NaSr2Se (space group P4/nmm, tetragonal) by r2SCAN -> atomic volume 39.4 Å^3/atom
RuO(NO3)2 (space group P21/c, monoclinic) by r2SCAN+rVV10 -> atomic volume 11.8 Å^3/atom
Nb5Si2 (space group C2/m) by r2SCAN -> atomic volume 17.1 Å^3/atom
CuFe5O8 (space group F-43m, cubic) by r2SCAN+U -> atomic volume 10.7 Å^3/atom
SrRhCu (space group Imma, orthorhombic) by r2SCAN -> atomic volume 18.5 Å^3/atom
BaTi2PdAs4 (space group Pbcm, orthorhombic) by r2SCAN -> atomic volume 21.0 Å^3/atom
CoSnF7 (space group P-1, triclinic) by r2SCAN+U+rVV10 -> atomic volume 12.4 Å^3/atom
MoC2 (space group P321) by r2SCAN -> atomic volume 8.9 Å^3/atom
SrAgTiNbO6 (space group R3, rhombohedral) by r2SCAN -> atomic volume 12.2 Å^3/atom
K8SrCaW4ReO20(AsO4) (space group R3, rhombohedral) by HSE06 -> atomic volume 17.2 Å^3/atom
Sn2SiTe6 (space group Cm) by r2SCAN+rVV10 -> atomic volume 32.0 Å^3/atom
Nb7Fe4Ge2 (space group C2/m, monoclinic) by r2SCAN -> atomic volume 15.3 Å^3/atom